TASK gives a near-interfacial O_i defect in the a-HfO2/single-layer WS2 heterostructure (on the a-HfO2 side, 3.7 Å from interface 2, bonds to Hf: 2 at charge 0, 4 at charge -2) (remark: one site in one model; one charge is only metastable; includes a wider rearrangement of the stack; its depth differs with its charge; the same calculation in HSE06 missed its lab check) a defect level (-1/-2) above the valence band edge of monolayer WS2 of -0.26 eV.